Simulation summary

| compound | space group | functional | lattice thermal conductivity along the most conductive direction at 300 K (BTE, r2SCAN) [W/m-K] |
|---|---|---|---|
| rhombohedral CsPt2Se3 | #166 | r²SCAN | 3.03 |
| Ca3SnTe4 | P4/mmm | r²SCAN | 2.65 |